First-principles data

[MACE-MPA-0 (machine-learned potential)] CrTi₂Zr₂N₅ [I4/mmm], (1 1 0) facet, film 4.4 angstroms in thickness: surface energy = 1.3 J/m²
[AM05] In₂Cs₂As₂O [C2/m], (0 1 0) facet, film 4.3 angstroms in thickness (remark: doubtful: it includes the strain energy of another functional's geometry): surface energy = 0.4 J/m²